Calculated properties

[HSE06] monoclinic LaNb7O12 (P2_1/c): computed Eg (direct) = 1.21 eV, computed Eg (with SOC) = 1.20 eV
[HSE06] Gd3RuO7 (Cmc21): computed Eg (direct) = 2.32 eV, calculated density = 7.83 g/cc, ΔE vs. competing phases = 7 meV/atom
[HSE06] tetragonal Sr2GaTaO6 (I4/m): computed Eg (direct) = 5.69 eV, computed Eg (with SOC) = 5.59 eV
[HSE06] chalcopyrite MgSiP2 (I-42d): computed Eg (direct) = 2.00 eV; vs experiment: band gap = 2.03 eV (chalcopyrite, 298 K, pseudodirect, E perpendicular to c, photoconductivity)